According to PBEsol, the band of the rock of NH2 bonded to Si (6 modes per cell) on (10-10) surface of β-Si3N4 bearing 4.5 NH2 and 4.5 NH per square nanometer (slab model with a cell area of 1.3 nm²) (remark: not checked against measurements; rough, from few k-points) has an in-plane IR intensity per cell (x + y) of 990 km/mol.
At the rev-vdW-DF2 level, the band of the skeletal bend at Sn bonded to two F and four O (mixed with the symmetric Sn-F stretch of F bonded to two Sn; 2 modes per cell) on fluorinated rutile SnO2(110), with 4.7 terminal F and 4.7 bridging F per nm² (slab model with a cell area of 1.3 nm²) (remark: not checked against measurements) shows an infrared intensity per cell for polarization perpendicular to the surface of 51 km/mol.
At the PBEsol level, the band of the antisymmetric Si-N stretch of NH bonded to two Si (one mode per cell) at the reacting site after the step N-H* + SiMe3(NMe2) → N-SiMe3* + HNMe2 on NH2-terminated α-cristobalite SiO2(101) (4.9 NH2/nm²) (slab model with a cell area of 1.6 nm²) (remark: not checked against measurements; one of several forms of this termination; the product may have lower forms) shows an infrared intensity per cell for polarization perpendicular to the surface of 140 km/mol.
According to rev-vdW-DF2, the band of the bend of SiH bonded to three Si (4 modes per cell) at the reacting site before the step Cl* + H* → HCl(g) (at two bonded surface atoms (Si-Cl and Ge-H)) on otherwise hydrogen-covered silicon (110) face (slab model with a cell area of 1.3 nm²) (remark: not checked against measurements) has an infrared intensity per cell for polarization perpendicular to the surface of 1.9 km/mol.
According to rev-vdW-DF2, the band of the bend of OH bonded to Ge (the lower in wavenumber of 2 such; one mode per cell) at the reacting site after the step O-H* + Hf(NEtMe)4 → O-Hf(NEtMe)3* + HNEtMe on Ge(100)-(2×1) surface made up of H–Ge–Ge–OH dimers with all OH groups on one side of the row (slab model with a cell area of 1.3 nm²) (remark: not checked against measurements; the product may have lower forms) has an infrared intensity per cell for polarization perpendicular to the surface of 13 km/mol.
At the r2SCAN+rVV10 level, the band of the Mo-O stretch of O bonded to Mo and Ru (one mode per cell) at the reacting site after the step MoOCl4 → MoOCl3* + Cl* on pristine Ru(0001) (slab model with a cell area of 1.0 nm²) (remark: not checked against measurements; the product may have lower forms) shows an infrared intensity per cell for polarization perpendicular to the surface of 5.9 km/mol.
At the PBEsol level, the band of the rock of CH3 bonded to C (mixed with the rock of CH2 bonded to C and N; the 3rd highest in wavenumber of 3 such; 2 modes per cell) at the reacting site after the step N-H* + Hf(NEtMe)4 → N-Hf(NEtMe)3* + HNEtMe on AlN(10-10) with all Al on-top sites singly occupied by NH2 and all N on-top sites by H (slab model with a cell area of 0.9 nm²) (remark: not checked against measurements; the product may have lower forms; rough, from few k-points) shows an in-plane IR intensity per cell (x + y) of 9.8 km/mol.
According to PBEsol, the band of the Hf-Cl stretch of Cl bonded to Hf (one mode per cell) at the reacting site after the step (O)2HfCl2* + H2O → (O)2HfCl(OH)* + HCl (earlier: HfCl4 binds at O-H and loses Cl as HCl, then the grafted group loses Cl as HCl to another O-H) on hydroxylated (-111) surface of monoclinic HfO2 with 2.3 terminal OH/nm² and 2.3 bridging OH/nm² (slab model with a cell area of 1.3 nm²) (remark: not checked against measurements; the product may have lower forms; less sure, as it couples to atoms that were held) has an infrared intensity per cell for polarization perpendicular to the surface of 11 km/mol.
According to rev-vdW-DF2, the band of the rock of CH3 bonded to N (the 2nd highest in wavenumber of 3 such; one mode per cell) at the reacting site after the step SiMe3(NMe2) → SiMe3* + NMe2* on pristine (0001) facet of alpha-Al2O3 (slab model with a cell area of 1.4 nm²) (remark: not checked against measurements; the product may have lower forms) has an infrared intensity per cell for polarization perpendicular to the surface of 4.2 km/mol.
According to r2SCAN+rVV10, the band of the skeletal bend at Mo bonded to Cl, two O and Si (mixed with the Mo-Cl stretch of Cl bonded to Mo; one mode per cell) at the reacting site after the step Si-H* + MoO2Cl2 → Si-MoO2Cl* + HCl on H-terminated Si0.5Ge0.5(100)-(2×1) (one H per dimer atom) (slab model with a cell area of 1.2 nm²) (remark: not checked against measurements; this method's intensities are noisy on Si and Ge, and weak ones by twofold or more; one random arrangement of the alloy; the product may have lower forms) has an infrared intensity per cell for polarization perpendicular to the surface of 0.1 km/mol.
At the PBEsol level, the band of the Si-H stretch of SiH bonded to three C (the higher in wavenumber of 2 such; 2 modes per cell) at the reacting site after the step SiH4(g) → SiH3* + H* (at two bonded surface atoms (bare Si and bare C)) on SiC(11-20) (4H polytype, otherwise H-capped) (slab model with a cell area of 1.1 nm²) (remark: not checked against measurements; the product may have lower forms) shows an infrared intensity per cell for polarization perpendicular to the surface of 8.4 km/mol.